Simulation summary

Sr3Mn2O5 [Cmmm] / r2SCAN / volume 14 Å³ per atom
AuBaZn [#63] / r2SCAN / density of states within about 0.4 eV of the Fermi level 0.594 states/eV per atom
Au3BiNa2PRb [#160] / HSE06 / theoretical band gap 0.9 eV
Hg4S2SeTe [P-4m2] / PBEsol (remark: without LO-TO splitting) / top optical phonon 239 cm⁻¹
AgCaFeSi2 [#119] / PBEsol (remark: not the ground state) / theoretical band gap 0.0 eV
C2GeSi [#156], under 2 GPa / PBEsol / mean electron mass 0.39 electron masses
Ga2GeRh2 [#164] / MACE-MPA-0 (machine-learned potential) / bulk modulus 142 GPa
Mg5ZrTa3 [C2/c] / PBEsol / volume 20 Å³ per atom
C5PbSi4 [#8] / PBEsol / volume 12 Å³ per atom
KP3Zn4 [#166] / MACE-MPA-0 (machine-learned potential) / energy of formation -0.3 eV per atom
Ni4ScZn [#216] / PBEsol / energy of formation -0.4 eV per atom
NbSi8W3 [#65] / r2SCAN / density 8.782 g/cm³ / mean distance to the nearest neighbour 2.617 Å / lattice constant a 6.448 Å / lattice constant b 15.80 Å / lattice constant c 3.227 Å / mean distance from the Nb site to its 10 nearest neighbours 2.649 Å
Rb2CaMgSb2 [P-4m2], on the lattice of Rb2CaMgBi2 / vdW-DF3-opt2 / mean electron mass 0.14 electron masses
Co2RuTa [#123], -1.2% strain applied along the [100] axis / PET-OMAD-S (machine-learned potential) / volume 12 Å³ per atom
AlGaS2Se [Cmc21], -0.8% biaxial strain in the (010) plane / rev-vdW-DF2 / mean electron mass 0.40 electron masses
Cl3CsIIn2Tl [#6] / PBEsol / bulk modulus 10 GPa